{"formula": "C15 HfV₂", "sg": "No. 227", "case": "Y dopant on a Hf site, 1 in 8", "xc": "DFT (PBEsol)", "electronic DOS in a window of about ±0.4 eV centered on the Fermi energy [states/eV per atom]": 1.701}
{"formula": "CdZnTe2", "sg": "R3m", "case": "(11-20) surface, 4.5 Å film", "xc": "DFT (PBE)", "calculated Eg [eV]": 2.10}
{"formula": "strontium copper antimonide (SrCu₂Sb₂)", "sg": "No. 129", "case": "neutral Cu antisite on the Sb site (4-fold site), 30-atom cell, from the pure elements", "xc": "PBE+D3(BJ)", "remark": "doubtful: it includes the strain energy of another functional's geometry", "ΔEf [eV]": 0.49}
{"formula": "SnGe₂Te₃", "sg": "No. 8", "case": "(010) face, 4.3 Å film", "xc": "DFT (PBE)", "average nearest-neighbour interatomic distance [Å]": 2.833, "height difference between the highest and lowest nuclei in the film [Å]": 2.237, "shortest interatomic distance [Å]": 2.793}
{"formula": "β-HgS", "sg": "No. 216", "case": "(110) face, 18.7 Å film", "xc": "PBE+D3", "EA [eV]": 5.21}
{"formula": "indium gallium sulfide (InGa₃S₄)", "case": "two-dimensional (2D) nanosheet", "xc": "DFT (PBEsol)", "ΔEf [eV atom⁻¹]": -0.62}
{"formula": "ilmenite CdSnO3", "sg": "R-3", "case": "(11-20) surface, 11.0 Å film", "xc": "r2SCAN meta-GGA", "EA [eV]": 5.50}
{"formula": "BiInSb₂Te₆", "sg": "No. 8", "case": "two-dimensional (2D) nanosheet, 1 layer", "xc": "DFT-LDA", "remark": "doubtful", "EA [eV]": 5.02}
{"formula": "Ge2CO2", "sg": "I-4m2", "case": "sheet, 1 layer", "xc": "SevenNet-0+D3(BJ) (machine-learned potential)", "ΔEf [eV atom⁻¹]": -0.61}
{"formula": "Mo₂S₃Se", "sg": "No. 156", "case": "neutral native Mo interstitial, 24-atom cell", "xc": "rev-vdW-DF2", "remark": "doubtful: the moment doesn't fit the electron count, so bands are partly filled on this k-mesh", "total magnetization of the cell [μB]": 0.674, "highest spin magnetic moment among all atomic sites [μB]": 0.252}
{"formula": "manganese cobalt iridium silicide (Mn₄CoIr₃Si₄)", "sg": "No. 6", "xc": "DFT-LDA", "ΔEf [eV atom⁻¹]": -0.40}
{"formula": "zirconium nitride (Zr₂N)", "sg": "No. 136", "xc": "DFT (PBEsol)", "electronic DOS in a window of about ±0.4 eV centered on the Fermi energy [states/eV per atom]": 0.523}
{"formula": "sodium lithium cadmium chloride (Na₂Li₄CdCl₈)", "sg": "No. 139", "xc": "PBE+D3", "calculated largest energy gap near the Fermi level [eV]": 4.158, "calculated E_LUMO − E_HOMO [eV]": 4.158}
{"formula": "Cu-Sn compound CuSn₄", "sg": "No. 68", "xc": "DFT (PBEsol)", "remark": "doubtful: it includes the strain energy of another functional's geometry", "ΔEf [eV atom⁻¹]": 0.02}
{"formula": "potassium antimonide (KSb₂)", "sg": "No. 12", "case": "(010) face, 6.3 Å film", "xc": "DFT (PBE)", "surface energy [J m⁻²]": 0.26}
{"formula": "Li2CuAlAs2", "sg": "R3m", "case": "(11-20) surface, 4.1 Å film", "xc": "DFT (PBEsol)", "ionization potential [eV]": 3.88}